r²SCAN run on tetragonal ThSiTe (space group I4/mmm) finished: shear modulus G = 44 GPa, modulus of elasticity = 110 GPa
r2SCAN+rVV10 run on Ti3GeO8 (space group C222) finished: shear modulus G = 69 GPa, modulus of elasticity = 185 GPa